C5H4N2O3Se2 (P-1), at the lattice parameters of C5H4N2O3S2 by HSE06+D3 → theoretical minimum direct band gap 3.224 eV
CsVN2 (Fd-3m), +0.5% uniaxial strain along [110] by HSE06 → theoretical minimum direct band gap 1.264 eV, E_strain 0.187 meV atom⁻¹, applied uniaxial stress (σ > 0 for tension) 0.725 GPa
Sr4PbSe5 (I4/mmm), on the lattice of Sr4PbS5 by HSE06 → theoretical minimum direct band gap 1.567 eV
LiIn5S4Se4 (P-42m), ε_[110] = +2%, uniaxial by GW (G₀W₀@HSE06) → theoretical minimum direct band gap 2.428 eV
zinc-blende CuBr by r²SCAN+rVV10 → theoretical minimum direct band gap 0.869 eV [experiment: band gap 3.07 eV (zinc blende, 0 K, direct)]
Ga3B2Sb5 (I-4m2) by HSE06 → theoretical minimum direct band gap 0.531 eV
CaBPO5 (P3121) by r²SCAN0 → theoretical minimum direct band gap 8.573 eV
Zr2Mo3WO16 (P1), biaxial ε∥ = +0.5%, (001) plane by HSE06 → theoretical minimum direct band gap 4.478 eV
RbAg2PS4 (I-42m), at the lattice parameters of KAg2PS4 by HSE06@PBE → theoretical minimum direct band gap 2.715 eV
CaBi2O6 (P-31m), -0.5% biaxial strain in the (10-10) plane by mBJ → theoretical minimum direct band gap 2.808 eV
Sc2Ga4AlInO12 (C2), ε_[100] = +1%, uniaxial by HSE06 → theoretical minimum direct band gap 4.608 eV
Hf3Ti2S5Se5 (Cm), (010) biaxial strain, ε∥ = -3%, ε⊥ = 0 by r²SCAN+D3(BJ) (remark: doubtful: the gap is so narrow that the bands may be crossed or inverted) → theoretical minimum direct band gap 0.122 eV